First-principles data

Calculations on alpha-Sn (space group Fd-3m) (at 0.5 GPa) with DFT (r2SCAN) yield a lattice constant a of 6.543 angstrom, a ρ_calc of 5.630 g/cm^3, an average nearest-neighbour interatomic distance of 2.833 angstrom, a minimum distance from Sn to its nearest neighbors of 2.833 angstrom, a longest Sn–neighbour distance in the first coordination sphere of 2.833 angstrom and a relative change in volume ΔV/V0 of -1.127 %. Experimentally, Sn (α (gray tin, diamond cubic), Fd-3m) at ambient pressure has a = 6.489 Å (298 K). Experimentally, Sn (α-Sn, Fd-3m) at ambient pressure has a density of 5765 kg/m³ (274 K).